{"formula": "AsSb5", "sg": "Cm", "case": "-2.4% biaxial strain in the (001) plane", "xc": "DFT (LDA)", "density of states within about 0.2 eV of the Fermi level [states/eV per atom]": 0.134}
{"formula": "trigonal C2Mg2TaTi3", "sg": "P3m1", "xc": "DFT-PBEsol", "density of states within about 0.2 eV of the Fermi level [states/eV per atom]": 0.785, "shear modulus (Hill average) [GPa]": 57.53, "Young's modulus (Hill average) [GPa]": 147.1, "elastic constant C11 [GPa]": 239.8, "elastic constant C12 [GPa]": 52.10, "elastic constant C13 [GPa]": 57.56}
{"formula": "L12 Cu3Pd", "case": "uniaxially strained by -3% along [111]", "xc": "LDA (VWN)", "density of states within about 0.2 eV of the Fermi level [states/eV per atom]": 0.348, "mean Fermi velocity [10⁵ m/s]": 7.084}
{"formula": "CrPt6Cu", "sg": "Fm-3m", "xc": "PBEsol+SOC", "density of states within about 0.2 eV of the Fermi level [states/eV per atom]": 1.094, "largest spin moment on one atom [μB]": 2.346, "largest orbital moment on one atom, in size [μB]": 0.080}